## cubic Zn3N2 (space group No. 206)
HSE06 with spin-orbit coupling where it matters, at 300 K results
n-type DOS effective mass md* at the HSE06 level: 0.09 m_0

## Tl2PtCl6 (space group Fm-3m)
HSE06 with spin-orbit coupling where it matters, at 300 K results
n-type DOS effective mass md* at the HSE06 level: 1.27 m_0

## cubic CdIn2S4 (space group No. 227)
HSE06 with spin-orbit coupling where it matters, at 300 K results
n-type DOS effective mass md* at the HSE06 level: 0.15 m_0

## trigonal CdMn2Cl6 (space group No. 162)
HSE06 with spin-orbit coupling where it matters, at 300 K results
remark: without spin-orbit coupling
n-type DOS effective mass md* at the HSE06 level: 0.51 m_0